Computed values

1. Ir self-diffusion along the coincidence interface of Ir(111) with Ti-terminated TiN(111), matched at 16:13 surface cells, rotated by 13.9°, TiN strained by 0.8% and 0.8%: r2SCAN (remark: this method missed its lab check; an idealized interface; metastable, as the host can rebuild around the defect) activation energy including any defect formation (along [-101]) 3.52 eV, activation energy including any defect formation (along [1-21]) 3.52 eV, activation energy in the easiest direction minus the bulk's -0.81 eV
2. NbAl3 [No. 139], K dissolved, rich limits set by the pure elements or spontaneous vacancies, ignoring other compounds: RPBE on r2SCAN geometries (remark: the same calculation in r2SCAN missed its lab check; this route is in doubt) equilibrium activation energy of diffusion by Al vacancies, from its most stable site (Nb-rich) 2.98 eV, equilibrium activation energy of diffusion by Al vacancies, from its most stable site (Al-rich) 5.21 eV
3. amorphous In-Ga-Zn-O (In:Ga:Zn = 2:1:3), In atom (with a share of the trapped electrons; neighbours O at 2.07 and 2.07 Å; nearest metal Zn at 2.67 Å; 3.11 Å from the defect) at interstitial H (charge -1; as a hydroxyl; nearest metals Ga at 2.3 Å, In at 2.7 Å, Zn at 2.7 Å, In at 2.9 Å and In at 3.0 Å): HSE06 ΔSCF on r2SCAN geometries (remark: not checked against measurements; a learned potential made the glass; the structure isn't a minimum in HSE06; it may ionize in a larger cell; metals trap two of the electrons, and in HSE06 such forms are almost never as stable as charge +1; without the cell's charged background, about 0.2 eV higher per unit of positive charge) core-level In 3d binding-energy shift (relative to its element's mean in the defect-free film) -0.68 eV
4. amorphous SiO2 with 2.1 OSiMe3 and 2.1 OH per nm², etch step (*O)3Si(OSi(CH3)3) + H2O(g) → (*O)2Si(OH)(OSi(CH3)3) + *OH (H2O breaking the Si-O back bond), at the Si that starts bonded to O at 1.59, O at 1.61, O at 1.65 and O at 1.65 Å, whose 1.65 Å bond breaks, 1.45 nm² cell: r2SCAN+rVV10 (remark: one patch of a glass that a learned potential made; one site of one small amorphous model) length of the new Si-O bond in the product 1.63 Å, length of the new O-H bond in the product 0.97 Å
5. reaction Al(CH3)3Cl* → Al(CH3)2Cl* + CH3* on Al/Cu-terminated η2-CuAl(001) (axes b < c < a): rev-vdW-DF2 (remark: this method missed its lab check; further bonds break past the saddle) activation barrier from the adsorbed reactant 0.10 eV
6. ZrO2 (polar orthorhombic, No. 29) doped with Si and Ce on 3.12% and 3.12% of the cation sites respectively, stress-free, one quasi-random Zr30SiCeO64 cell, lowest unconstrained path found for polarization reversal in 32 formula units: PBEsol (remark: not checked against measurements; the path passes a structure below both polar states; its saddle is one of uniform reversal) switching barrier 5.2 meV per formula unit
7. layered hexagonal (held flat) ZnO with Y on 8.33% of the cation sites and compensating vacancies on 4.17% of the cation sites, stress-free, one quasi-random Zn42Y4O48 cell: PBEsol (remark: not checked against measurements) lattice constant a 3.449 Å, lattice constant c 4.501 Å
8. a free-standing (111) film of 2 cation layers cut from polar orthorhombic (Pca21) HfO2, polar axis c, with 4 × (O replaced by 2 F) on each face per 45 Å² cell: r2SCAN+rVV10 (remark: not checked against measurements; it may have no barrier to the lower form; only metastable) mean bond length in cation layer 1 (counted from the polarization's positive face) 2.095 Å, mean bond length in cation layer 2 (counted from the polarization's positive face) 2.079 Å